Formula  Space group  System  Method  Remark  Result
amorphous multicomponent oxide with In, Ga and Zn cations in a mole ratio of 2:1:2  -  O atom (bonded to 2 In, 1 Ga and 1 Zn; 3.77 Å from the defect) at interstitial H (charge +1; as a hydroxyl; nearest metals Ga at 2.3 Å, Ga at 2.3 Å, Zn at 2.7 Å, In at 2.8 Å and Zn at 3.0 Å)  r2SCAN meta-GGA  such values missed their lab check; a learned potential made the glass; the sign means little, as η is near 1  electric quadrupole coupling constant C_Q of the O-17 nucleus -2.29 MHz; EFG asymmetry parameter η 0.99
ZrO2  P42/nmc  interstitial C, in the growth that favours it most, with chemical potentials relative to the elements of 0 eV for C  r2SCAN with HSE06 band edges  a lower state may be missing; not checked against measurements  E_f(q = +4, EF = E_VBM) -8.38 eV; E_f(q = +3, EF = E_VBM) -4.12 eV; E_f(q = +2, EF = E_VBM) -1.30 eV; E_f(q = +1, EF = E_VBM) 2.65 eV; E_f(q = 0, EF = E_VBM) 6.32 eV; formation energy (EF = Eg/2) 3.04 eV
an isolated pair of neutral Mn and Ru atoms  -  lowest electronic state found, classical scattering by the repulsive part of the potential, by centre-of-mass energy  scalar-relativistic PBE0  not checked against measurements  momentum-transfer cross section at 100 eV 3.58 Å²; momentum-transfer cross section at 300 eV 2.34 Å²; momentum-transfer cross section at 1000 eV 1.35 Å²; momentum-transfer cross section at 3000 eV 0.719 Å²
bilayer of WSSe (Se-W-S from the bottom) on WSSe (S-W-Se from the bottom) sliding from AbA BcB to AbA CaC stacking  -  sites labeled bottom to top, uppercase for anions and lowercase for cations  optB86b-vdW  the same calculation in r2SCAN+rVV10 missed its lab check; sensitive to the choice of valence shells  FK-model width of a shear domain boundary 4.44 nm
the reaction CH2NH2* → CHNH2* + H* on Al/Co-terminated CoAl(110)  -  -  harmonic transition-state theory on rev-vdW-DF2  this method missed its lab check on barriers  log10 of the forward rate coefficient in s⁻¹ at 200 °C 11.9; log10 of the forward rate coefficient in s⁻¹ at 300 °C 12.1; log10 of the forward rate coefficient in s⁻¹ at 400 °C 12.3; log10 of the backward rate constant in site⁻¹ s⁻¹ at 300 °C and unit coverages 8.2
interstitial B at the coincidence interface of B20 CoSi(001) with O-terminated α-quartz SiO2(0001)  -  one solute per 1.54 nm² of interface, lattice-matched at 8:7 surface cells with a 0° twist, mismatch strain of 2.9% and 1.8% taken up by SiO2  RPBE  not checked against measurements; an idealized interface, with no sites tried inside the SiO2; the partner has distorted; the host has moments that may be an artifact; the interface was relaxed in a higher electronic state  segregation energy of the most favorable segregation site, with respect to an interstitial site in bulk CoSi (negative for binding) -3.33 eV
vapor-phase conversion of MoBr4 and Al(CH3)2Cl into MoBr3Cl and Al(CH3)2Br by exchange of ligands  -  -  collision-limit rate theory on r2SCAN-D4//ωB97X-D3(BJ)  not checked against measurements; no saddle was found, and the real rate may be far lower  upper bound on log10(k∞/cm³ molecule⁻¹ s⁻¹) at 100 °C -10.2; upper bound on log10(k∞/cm³ molecule⁻¹ s⁻¹) at 200 °C -9.9; upper bound on log10(k∞/cm³ molecule⁻¹ s⁻¹) at 300 °C -9.8; upper bound on log10(k∞/cm³ molecule⁻¹ s⁻¹) at 400 °C -9.7
shorted parallel-plate capacitor made of (0001)-oriented WZ AlN and (101)-oriented, oxygen-terminated RuO2 electrodes  -  monodomain film of 8 cation layers, rutile RuO2 electrodes strained to the film lattice  PBEsol with a finer k-mesh on r2SCAN+rVV10 geometries  the same calculation in HSE06 missed its lab check; an electrode reconstructed; an interface reacted  EC − EF at the interface that the polarisation points away from 3.51 eV; electron Schottky barrier height with polarization pointing toward the interface 2.28 eV; hole Schottky barrier height with polarization pointing away from the interface 0.68 eV; hole injection barrier at the electrode to which the polarization points 1.90 eV
the gas-phase ion-pair formation e⁻ + PCl4 → PCl3⁺ + Cl⁻ + e⁻  -  -  ωB97M-V//ωB97X-D3(BJ)  not checked against measurements  thermochemical onset at 0 K 7.11 eV
diffusion of the interstitial N along the (211) twin boundary in θ-CuAl2  -  -  r2SCAN meta-GGA  not checked against measurements  migration barrier along [01-1] 1.68 eV; migration energy in the plane, orthogonal to [01-1] 1.68 eV; lowest-direction migration energy relative to bulk -0.09 eV; migration barrier in the easiest direction minus the bulk's, plus the segregation energy -0.31 eV
clean W(110)  -  reaction HfCp(NMe2)3 → Hf(C5H5)(NMe2)2* + NMe2* (HfCp(NMe2)3 = (cyclopentadienyl)tris(dimethylamido)hafnium) at a full inhibitor layer of benzotriazole (bound by benzotriazole → C6H5N3*; 2.0 per nm²), in-plane cell area 1.48 nm²  r2SCAN+rVV10  an unconfirmed saddle  r‡(Hf–N) for the reacting atoms 3.40 Å; r‡(N–W) for the reacting atoms 2.25 Å
amorphous In-Ga-Zn oxide (In:Ga:Zn = 1:3:2)  -  O atom (bonded to 1 Ga and 2 Zn; 3.61 Å from the defect) at interstitial H (charge +1; as a hydroxyl; nearest metals Zn at 2.4 Å, Zn at 2.5 Å, Ga at 2.6 Å, Zn at 2.7 Å and In at 2.7 Å)  HSE06 on r2SCAN geometries  such values missed their lab check; a learned potential made the glass  electric quadrupole coupling constant C_Q of the O-17 nucleus 5.64 MHz
clean Mo(110)  -  Cl atom (bonded to 3 Mo of the surface) of adsorbed atomic Cl, adsorbed at a surface density of 0.89 × 10¹⁴ per cm²  RPBE ΔSCF on r2SCAN+rVV10 geometries  -  Fermi-referenced Cl 2p3/2 XPS binding energy calibrated to a single measured peak 199.40 eV
bare, unpassivated (-111) surface of the monoclinic polymorph of HfO2  -  C atom (bonded to 3 H and Si; one of 3 alike) of intact adsorbed SiMe3Cl, adsorbed at a surface density of 0.76 × 10¹⁴ per cm²  HSE06 ΔSCF on r2SCAN+rVV10 geometries  not checked against measurements; at best metastable, as a reacted form is lower  C 1s binding energy minus that of C bonded to 3 H and one Si in Si(CH3)3Cl gas 0.10 eV
3C-carborundum  -  Zn substituting for C, net charge +4, off-centre Zn in the optimised geometry, akin to an interstitial with an adjacent vacancy  GGA-PBEsol  from a small supercell, whose images affect the defect strongly  on-site force constant of Zn along the softest direction 6.8 eV/Å²; intermediate principal value of the onsite force-constant tensor Φii of the zinc atom 14.0 eV/Å²; maximum principal value of the onsite force-constant tensor Φii of the zinc atom 14.0 eV/Å²
HfO2 in the tetragonal P42/nmc phase with 18.8% cerium substitution on the cation sublattice  -  relaxed lattice parameters and positions (zero stress), one Hf26Ce6O64 SQS, no configurational averaging  r2SCAN+rVV10  not checked against measurements; the tetragonal cell is distorted, and is tetragonal only on average  mean electronic dielectric constant 5.21
NbF4(OH)(H2O) + HF = NbF5(H2O)2 (aqueous)  -  -  ωB97M-V/SMD//B3LYP-D4 with no outer waters  not checked against measurements, and ωB97M-V/SMD's mean absolute error on binding constants is 8.1 log units  base-10 logarithm of the equilibrium constant at 25 °C 1.8; ΔG° of reaction at 25 °C -10.0 kJ mol⁻¹
gas-phase oxidative addition Ir(EtCp) + SiH2Cl2 → IrH(SiHCl2)(EtCp)  -  -  collision theory for hard spheres 5 Å across  not checked against measurements; no saddle was found, and the real rate may be far lower; needs a change of spin, so may be far slower; may be far slower at low pressure  singlet-channel upper bound on log₁₀[k∞(100 °C)/(cm³ molecule⁻¹ s⁻¹)] -9.6; singlet-channel upper bound on log₁₀[k∞(200 °C)/(cm³ molecule⁻¹ s⁻¹)] -9.5; singlet-channel upper bound on log₁₀[k∞(300 °C)/(cm³ molecule⁻¹ s⁻¹)] -9.5; singlet-channel upper bound on log₁₀[k∞(400 °C)/(cm³ molecule⁻¹ s⁻¹)] -9.5
amorphous multicomponent oxide with In, Ga and Zn cations in a mole ratio of 1:3:6  -  O atom (bonded to 2 Ga and 1 Zn; 2.74 Å from the defect) at an O vacancy (charge 0; the missing O was bonded to 1 Ga and 3 Zn; nearest metals Ga at 1.6 Å, Zn at 1.6 Å, Zn at 1.9 Å, Zn at 2.5 Å and Zn at 3.3 Å)  LAK on r2SCAN geometries  such values missed their lab check; a learned potential made the glass; the sign means little, as η is near 1  electric quadrupole coupling constant C_Q of the O-17 nucleus 4.34 MHz
amorphous In-Ga-Zn oxide (In:Ga:Zn = 4:2:3)  -  In atom (bonded to 6 O; 3.81 Å from the defect) at an O vacancy (charge 0; the missing O was bonded to 2 In and 2 Ga; nearest metals Ga at 1.5 Å, Ga at 1.9 Å, In at 2.4 Å, In at 2.5 Å and Zn at 3.5 Å)  HSE06 on r2SCAN geometries  such values missed their lab check, which had only other elements; a learned potential made the glass; it may ionize in a larger cell  ¹¹⁵In quadrupole coupling C_Q (eQV_zz/h) -257 MHz
a-TiO2 with a surface OH coverage of 4.1 per nm²  -  reaction O-H* + RuO4 → O-RuO3(OH)*, in-plane cell area 1.46 nm²  r2SCAN+rVV10  this method missed its lab check on barriers; one patch of a glass that a learned potential made  energy barrier with respect to the adsorbed state 1.25 eV; apparent barrier (transition state vs. separated reactants) 0.53 eV
one yttrium atom on an unsupported 1T-phase PtSe2 monolayer with one selenium vacancy on the upper side  -  -  RPBE on r2SCAN+rVV10 geometries  the same calculation in r2SCAN+rVV10 missed its lab check; a lower state that displaces an atom of the sheet isn't counted  binding energy at the most stable site, relative to the free atom (positive = bound) 5.41 eV; lowest-energy-site energy with respect to an adatom on the pristine monolayer -1.88 eV
wurtzite GaN with Zn on 8.33% of the cation sites and Hf on 8.33% of the cation sites  -  (0001) film at -2% biaxial strain, one quasi-random Ga40Zn4Hf4N48 cell, single domain  r2SCAN+rVV10  not checked against measurements  e33 0.80 C/m2; e31 -0.66 C/m2; e15 -0.41 C/m2; e31,f piezoelectric coefficient of a substrate-clamped film -0.91 C/m2
gaseous B(iPr)Cl2  -  name: dichloro(isopropyl)borane  binary-encounter-Bethe (BEB) theory on Hartree-Fock orbitals with an ωB97M-V threshold  not checked against measurements  total electron-impact ionization cross section at 100 eV 15.0 Å²; total electron-impact ionization cross section at 200 eV 11.8 Å²; total electron-impact ionization cross section at 500 eV 6.86 Å²; total electron-impact ionization cross section at 1000 eV 4.14 Å²